Calculated properties

the Si-terminated MnP-type RhSi(011) surface with one Si atom of its top plane replaced by Rh (lattice parameters b < a < c) was studied in RPBE on rescaled rev-vdW-DF2 geometries (remark: the same calculation in rev-vdW-DF2 missed its lab check on pure metals), where its substitution energy E_sub (Rh on the Si site, elemental solid reference states) equals 2.26 eV and its E_seg (vs. equivalent site 4.2 Å deep, negative when this site is preferred) equals -0.95 eV.
An O atom (neighbours In at 2.15 Å (which has 6 O), In at 2.16 Å (5 O), In at 2.18 Å (6 O), In at 2.31 Å (5 O); 2.44 Å from the defect) at an O vacancy holding one H (charge +1; as H on metal; the missing O was bonded to 4 In; nearest metals In at 2.1 Å, In at 2.2 Å, In at 2.2 Å, In at 2.4 Å and In at 3.8 Å) in non-crystalline In-Zn oxide of metal composition In:Zn = 5:1 was studied in HSE06 ΔSCF on r2SCAN geometries (remark: not checked against measurements; a learned potential made the glass; includes a lasting rearrangement of the glass; without the cell's charged background, about 0.2 eV higher per unit of positive charge), where its O 1s binding energy relative to the average for oxygen in the defect-free film equals 0.41 eV.
GaN(101̄0) whose top Ga and N atoms carry one OH and one H respectively, after adsorbing 8.1 HCl per nm² (0.99 nm² surface cell) was studied in r2SCAN+rVV10 (remark: a rebuilt layer, which a real surface needn't reach), where its average Bader charge on added H atoms coordinated to 1 N equals 0.41 e and its mean bonded H-N interatomic distance, added H attached to 1 N equals 1.024 Å.
Within RPBE//rev-vdW-DF2, SiClI(a) → SiI(a) + Cl(a) on CoSi₂(110)-Co/Si (remark: not checked against measurements) is found to have a ΔE_rxn (species adsorbed separately) of -0.35 eV.
Within ωB97M-V/SMD//B3LYP-D4, the wet-etch scission of the Si-O linkage of the low-k or silane-monolayer model cluster Si(C(CH₃)₃)(OH)₂-OSiH₃ by HF in the presence of H₃O⁺ (microsolvated by 3 additional H2O, c(preassociated etchant) = 1 mol/L, associative path) (remark: this method missed its lab check) is found to have a G(reactant complex) − G(separated reactants) at 25 °C of 20.8 kJ/mol, a free energy of TS1 with respect to the isolated reactants at 25 °C (Si–F formation with 3 H transfers) of 75.6 kJ/mol, a G(first intermediate, adduct) − G(separated reactants) at 25 °C of 34.4 kJ/mol, a TS2 free energy referenced to the free reactants (H-transfer step, T = 25 °C) of 66.1 kJ/mol, a relative Gibbs energy of the adduct INT2 (25 °C, separated reactants as zero) of 56.1 kJ/mol and a G(INT3, adduct) − G(separated reactants) at 25 °C of 50.2 kJ/mol.
A nickel atom occupying an aluminum lattice site (NiAl) in alpha-Al₂O₃ (space group R3̄c) (charge 0, spin 1/2, about C1 symmetry, nucleus: O with 3 Al at 1.83 to 1.93 Å and 1 Ni at 1.96 Å, 1.96 Å from the atom with the most spin) was studied in DD-PBE0 on HSE06 geometries, where its ¹⁷O A_iso equals -46.0 MHz, its A_dip(¹⁷O) (A∥ = A_iso + 2A_dip) equals -10.6 MHz, its eQV_zz/h at the ¹⁷O nucleus equals 2.86 MHz and its integrated spin magnetization in the atom's Voronoi volume equals 0.054 electrons.
An iridium atom occupying a titanium lattice site (IrTi) in rhombohedral Pb₂ZrTiO₆ (space group R3m) (Δμi = 0 for all elements, relative to the elemental phases) was studied in rev-vdW-DF2 with HSE06 band edges (remark: not checked against measurements), where its formation energy with the Fermi level at midgap equals 7.58 eV and its q minimizing the formation energy E_f(q) at EF = Eg/2 above the VBM equals -1 e.
Within r²SCAN, a calcium atom occupying a gallium lattice site adjacent to a tin atom occupying a gallium lattice site (CaGa–SnGa) in β-Ga₂O₃ (space group C2/m) (charge 0, on the Ga site with 6 O at 1.94 to 2.07 Å, atom: Ca with 6 O at 2.14 to 2.35 Å, part of the defect) is found to have a QTAIM atomic charge of Ca in the ground state of 1.55 e.
Within HSE06 on r2SCAN+rVV10 geometries, a bilayer of PtSSe (S-Pt-Se from the bottom) in AbC AcB stacking (site order: bottom to top, uppercase = anion) (remark: not checked against measurements) is found to have an E_VBM − E_vac (top-side vacuum, k at 0.23 of Γ→K) of -5.300 eV, a VBM weight on layer 1 from the bottom of 60 %, a VBM weight on layer 2 from the bottom of 40 %, a CB minimum w.r.t. the vacuum above the top surface (k at 0.50 of Γ→M) of -3.906 eV, a fraction of the CBM state localized on layer 1 from the bottom of 16 % and a fraction of the CBM state localized on layer 2 from the bottom of 84 %.
an added Ta atom in a-SiN:H (H content 20 at.%) (in charge state +4, EF = (E_VBM + E_CBM)/2, averaged over the most favourable site per cell) was studied in HSE06 on r2SCAN geometries (remark: not checked against measurements; the glass is a bond-switching model; the guest binds to a flaw of the glass in some cells), where its solution energy (atomic Ta reference) equals -1.79 eV.
Si₃H₈* dissociating to SiH₃SiH₂SiH₂* + H* on Co/Si-terminated CoSi(100) at 0.6 iPr-dad/nm² (1.56 nm² cell, iPr-dad: 1,4-diisopropyl-1,4-diazabutadiene) was studied in RPBE//rev-vdW-DF2 (remark: an adsorbed state may be short-lived), where its transition-state energy relative to the separately adsorbed products equals 0.35 eV.
Within HSE06 on r2SCAN geometries, an O atom (bonded to 2 Ga and 1 Zn; 3.25 Å from the defect) at interstitial H (charge +1; as a hydroxyl; nearest metals Ga at 2.5 Å, Ga at 2.6 Å, Ga at 3.1 Å, Ga at 3.4 Å and Ga at 3.5 Å) in non-crystalline Ga-Zn oxide of metal composition Ga:Zn = 5:1 (remark: such values missed their lab check; a learned potential made the glass; the sign means little, as η is near 1) is found to have an oxygen-17 quadrupolar coupling C_Q of 5.37 MHz.
Within LAK on r2SCAN geometries, an In atom (bonded to 6 O at 2.08 to 2.42 Å) in non-crystalline In-Zn oxide of metal composition In:Zn = 1:2 (quenched structure 4, no defects) (remark: such values missed their lab check, which had only other elements; a learned potential made the glass) is found to have a nuclear quadrupole interaction constant C_Q(¹¹⁵In) of -136 MHz.
The reaction GeH3CH3(g) → GeH2CH3* + H* (dissociative adsorption; GeH2CH3 goes to the Ge rest atom and H to the Ge adatom) at an adatom and the nearest rest atom (bare Ge and bare Ge) on clean germanium (111) surface with a 2×2 array of adatoms (1.66 nm² surface cell) was studied in transition-state theory on r2SCAN+rVV10 (remark: this method missed its lab check on barriers; a lower path may exist), where its log10(rate/s⁻¹) per free site from the gas at 1 Torr, 300 °C equals -2.7, its log10(rate/s⁻¹) per free site from the gas at 1 Torr, 400 °C equals -2.1, its log10(rate/s⁻¹) per free site from the gas at 1 Torr, 500 °C equals -1.6, its log10 k (s⁻¹) for barrier crossing from the adsorbed state, 300 °C equals 4.7, its log10 k (s⁻¹) for barrier crossing from the adsorbed state, 400 °C equals 5.6 and its log10 k (s⁻¹) for barrier crossing from the adsorbed state, 500 °C equals 6.3.
Sc on Hf's site near the interface of monoclinic HfO2(001) on amorphous SiO2 (site bonded to 7 O atoms, 1.1 Å on the monoclinic HfO₂ side of interface 2) was studied in HSE06 (remark: one site in one model; a metastable level; involves a charge at which the stack's own anions bond to each other; this method missed its lab check; includes rebonding), where its unrelaxed (vertical) level for charge +1→0, measured up from the VBM of monoclinic HfO₂ equals 5.73 eV, its energy gained by relaxing the defect in charge state 0 from the geometry of charge state +1 equals 4.45 eV and its mass-weighted displacement ΔQ between charge states +1 and 0 equals 5.6 amu^½ Å.
planar-constrained hexagonal h-GaN with 4.17% of the cations replaced by Be and 4.17% by Si (relaxed lattice parameters and positions (zero stress), one Ga₄₄Be₂Si₂N₄₈ SQS, no configurational averaging) was studied in r2SCAN+rVV10 (remark: not checked against measurements), where its a equals 3.268 Å and its unit-cell parameter c equals 4.715 Å.
Within PBEsol (partly with r2SCAN force constants) + T-matrix and Boltzmann transport, a tantalum interstitial (Taᵢ) in zinc-blende BP (space group F4̄3m) (defect charge +1, carrier-phonon scattering not included) (remark: the same calculation in r2SCAN missed its lab check on dopants that give free carriers; rough, as it's largely extrapolated to long waves; from a small supercell, whose images affect the defect strongly) is found to have a lattice part of the thermal conductivity at 300 K with 1 × 10²¹ defects per cm³ of 20.2 W/mK.
near-interface Zn_Al in an a-Al₂O₃/a-InGaZnO₄ stack (at a depth of 1.3 Å in amorphous Al₂O₃ from interface 2, 4-fold coordinated by O) was studied in HSE06 (remark: one site in one model; the glass itself may hold the carrier; this method missed its lab check), where its vertical CTL (0 → -1) referenced to the VBM of a-InGaZnO₄ equals 2.29 eV, its energy gained by relaxing the defect in charge state -1 from the geometry of charge state 0 equals 1.31 eV, its vertical CTL (-1 → 0) referenced to the VBM of a-InGaZnO₄ equals 0.28 eV, its energy gained by relaxing the defect in charge state 0 from the geometry of charge state -1 equals 0.70 eV and its mass-weighted displacement ΔQ between charge states 0 and -1 equals 4.0 amu^½ Å.
Within rev-vdW-DF2//r2SCAN+rVV10, the removal of one surface atom as H2O(g) on MgO(100) slab with 8.5 HBr per nm² adsorbed on its originally bare surface (1.41 nm² surface cell) (remark: not checked against measurements; a rebuilt layer, which a real surface needn't reach; an upper bound) is found to have a lowest removal energy found among the sites, with any ligands supplied by the surface of 2.60 eV.
a single Hf adatom on the Al(100) surface was studied in transition-state theory on PBEsol with r2SCAN+rVV10's prefactor (remark: the same calculation in r2SCAN+rVV10 missed its lab check on barriers), where its hop frequency per pathway in the easiest direction at 25 °C equals 2.2 s⁻¹, its hop frequency per pathway in the easiest direction at 100 °C equals 590 s⁻¹, its hop frequency per pathway in the easiest direction at 250 °C equals 340000 s⁻¹ and its hop frequency per pathway in the easiest direction at 400 °C equals 1.2e+07 s⁻¹.
Within r2SCAN+rVV10, initially unpassivated tantalum (110) surface with chlorine adsorbed to an areal density of 1.1 atoms/nm² (0.92 nm² surface cell) is found to have an average Bader charge on added Cl atoms coordinated to 3 Ta of -0.72 e and a mean bonded Cl-Ta interatomic distance, added Cl attached to 3 Ta of 2.598 Å.
Within r²SCAN, an aluminum atom occupying a silicon lattice site adjacent to a hafnium atom occupying a silicon lattice site (AlSi–HfSi) in alpha-quartz SiO₂ (q = 0, point group C1) is found to have a ⟨d(Al–O)⟩ over 4 O neighbors of the defect Al of 1.734 Å and a net integrated spin magnetization of 1 μ_B.
A surface Si atom (bonded to 3 Si, and to Zr of the adsorbate; 1.1 Å below the adsorbate-free surface's top heavy atom) beside reacted ZrCl4 (split into Cl3Zr (on Si) and Cl (on Si)) on bare Si(111), with adatoms and rest atoms (2×2) (at a coverage of 0.65/nm²) was studied in r2SCAN+rVV10 (remark: the real surface's full reconstruction is left out; other products may be lower), where its min. Si-Si bond distance equals 2.40 Å, its maximum Si–Si bond length equals 2.41 Å and its Si(surface)-Zr(adsorbate) bond distance equals 2.87 Å.
A gold interstitial (Auᵢ) in zircon-type ZrSiO₄ was studied in G₀W₀@r2SCAN + r2SCAN relaxation energies (remark: a lower state may be missing; spin-orbit coupling matters here, and is left out; less sure for a partly filled d or f shell; a charge may not be stable; the carriers may be the host's own; an unsure finite-size correction; the host's gap may be too narrow; not converged with the cell's size; not checked against measurements), where its charge-state transition level (4+/3+) referenced to the VBM equals -0.26 eV.